Crystal, Space group, System, Method, Remark, Work function Φ [eV]
RhCo3Ni2Al6, C2/m, "(001) surface, 12.2 Å film", HSEsol, doubtful, 4.9
(10-11) HfZr2 surface, P6/mmm, 10.0 Å film, r²SCAN, -, 3.9